PBEsol run on Bi4Pt2Rh (001) surface (C2/m, No. 12), 6.1 Å film finished: surface energy per unit area = 0.94 J/m2
PBEsol run on LaAuGe (P-6m2), (11-20) surface, 4.4 Å film finished: work function = 3.79 eV
HSE06 run on Zn3Ni2Ti2 (R-3m, No. 166), Co-for-Ni substitution, 1 in 8 finished: substitutional energy = 0.66 eV
r2SCAN+rVV10 run on BiAuAs (001) surface (P213, No. 198), 6.6 Å film finished: surface energy per unit area = 0.63 J/m2
HSE06+D3(BJ) run on ordered SnS0.25Se1.75 (Cm, No. 8), freestanding sheet, 1 layer finished: calculated band gap Eg = 1.49 eV
LDA run on Ag2AuPt (11-20) surface (P-6m2, No. 187), 5.6 Å film finished: density of electronic states g(E) within roughly 0.2 eV on either side of the Fermi level = 0.509 states/eV per atom
r2SCAN+D3(BJ)-ATM run on ordered HfS1.6Se0.4 (P3m1, No. 156), neutral vacant Se site (site 2 of 2), 45-atom cell, from the pure elements finished: E_form = 3.86 eV
r2SCAN run on W2Ca2N5 (001) surface (C2/m, No. 12), 11.4 Å film finished: surface energy per unit area = 0.82 J/m2
HSE06 run on Pb2FeLiO6 (010) surface (C2/c, No. 15), 7.9 Å film (remark: not the ground state) finished: IP = 5.68 eV
vdW-DF-cx run on Cu2Ba3O6 (101) surface (I4/mmm, No. 139), 3.8 Å film (remark: doubtful: it includes the strain energy of another functional's geometry) finished: surface energy per unit area = 1.03 J/m2
PBEsol run on Sc4PbBa2O9 (R-3m, No. 166) finished: formation energy = -3.07 eV atom⁻¹
BEEF-vdW run on Zr2TiMoC4 (R3m), neutral C interstitial, 32-atom cell, from the pure elements finished: E_form = 3.28 eV